Computed values

Within HSE06+D3(BJ), Ti2PS2 (R-3m) is found to have a near-Fermi-level density of states (DOS, window half-width ≈ 0.4 eV) of 0.333 states/eV per atom.
Ge substituting for Si in SiO2 (Pnnm) (1 in 16) was studied in PBE0, where its calculated maximum gap around the Fermi energy equals 7.969 eV and its calculated HOMO-LUMO energy gap ΔEHL equals 7.969 eV. Experiment gives undoped SiO2 (phase not stated) a band gap of 9.0 eV (indirect).
A Hg-on-Al substitution (Hg_Al) in RuAl₂ (I4/mmm, tetragonal) (substitution level 1/18) was studied in LDA (remark: doubtful: it includes the strain energy of another functional's geometry), where its energy of substitution equals 2.13 eV.
Ca₂Zn₃Al (Cm, monoclinic) was studied in MACE-MPA-0 (machine-learned potential), where its VRH shear modulus G equals 24.70 GPa, its modulus of elasticity (Hill average) equals 62.52 GPa, its Poisson's ratio νH in the Hill approximation equals 0.265, its speed of sound (longitudinal, polycrystalline) equals 4.462 km/s, its vt (polycrystal) equals 2.522 km/s and its θD from the mean sound velocity equals 299.8 K.
Within TPSS, the (110) surface of Pb3SnSe3Te (P4mm) (15.7 Å film) is found to have a calculated Eg of 0.30 eV.
MgRuIrSn (F4̄3m, cubic) was studied in HSEsol, where its near-Fermi-level density of states (DOS, window half-width ≈ 0.4 eV) equals 0.238 states/eV per atom.
A Ge-on-Ga substitution (Ge_Ga) in GaAl₂BAs₄ (Pmm2, orthorhombic) (substitution level 1/4) was studied in LAK (remark: doubtful: it includes the strain energy of another functional's geometry), where its energy of substitution equals 1.71 eV.
the TiWO₃ (100) surface (C2/m, monoclinic) (t_film = 10.4 Å) was studied in r²SCAN+D3(BJ), where its E_vac − EF equals 4.05 eV.